First-principles data

[MACE-MPA-0+D3(BJ) (machine-learned potential)] Ba2LaTaO6 (No. 12): shear modulus (Hill average) = 45.24 GPa, Young's modulus (Hill average) = 121.4 GPa, Poisson's ratio (Hill average) = 0.342, longitudinal speed of sound in a polycrystal = 5.177 km/s, transverse speed of sound in a polycrystal = 2.537 km/s, elastic Debye temperature = 334.5 K
[MACE-MPA-0+D3(BJ) (machine-learned potential)] Rb3K5Pd4S4Se4 (No. 1): shear modulus (Hill average) = 15.07 GPa, Young's modulus (Hill average) = 38.95 GPa, highest zone-centre vibration of the computed cell = 318.7 cm⁻¹, energy of mixing from Rb2PdSSe and K2PdSSe in the Cm structure = 5.956 meV/atom, Poisson's ratio (Hill average) = 0.293, longitudinal speed of sound in a polycrystal = 3.477 km/s
[PBEsol] Cd3ZnS3Te (No. 156): shear modulus (Hill average) = 16.18 GPa, Young's modulus (Hill average) = 44.25 GPa, elastic constant C11 = 75.56 GPa, elastic constant C12 = 44.70 GPa, elastic constant C13 = 40.45 GPa, elastic constant C33 = 101.9 GPa
[PBEsol] Ga4AlAsSb4 (No. 8): shear modulus (Hill average) = 32.45 GPa, Young's modulus (Hill average) = 81.31 GPa, Poisson's ratio (Hill average) = 0.253, Vickers hardness (empirical estimate) = 4.900 GPa, longitudinal speed of sound in a polycrystal = 4.317 km/s, transverse speed of sound in a polycrystal = 2.483 km/s
[MACE-MPA-0 (machine-learned potential)] V3CoNi2Si3 (P3m1): shear modulus (Hill average) = 38.64 GPa, Young's modulus (Hill average) = 106.2 GPa, elastic constant C11 = 193.0 GPa, elastic constant C12 = 110.7 GPa, elastic constant C13 = 111.9 GPa, elastic constant C33 = 210.6 GPa
[PET-OMat-S (machine-learned potential)] RhPt8Al2 (C2/m): shear modulus (Hill average) = 66.65 GPa, Young's modulus (Hill average) = 181.5 GPa, Poisson's ratio (Hill average) = 0.361, longitudinal speed of sound in a polycrystal = 4.235 km/s, transverse speed of sound in a polycrystal = 1.972 km/s, elastic Debye temperature = 267.3 K
[PET-OMat-S (machine-learned potential)] In4Al3N7 (No. 119): shear modulus (Hill average) = 77.49 GPa, Young's modulus (Hill average) = 197.6 GPa, elastic constant C11 = 276.2 GPa, elastic constant C12 = 49.01 GPa, elastic constant C13 = 115.3 GPa, elastic constant C33 = 207.0 GPa
[SevenNet-0 (machine-learned potential)] MgAgO2 (No. 65): shear modulus (Hill average) = 31.03 GPa, Young's modulus (Hill average) = 84.44 GPa, Poisson's ratio (Hill average) = 0.361, longitudinal speed of sound in a polycrystal = 5.106 km/s, transverse speed of sound in a polycrystal = 2.384 km/s, elastic Debye temperature = 344.5 K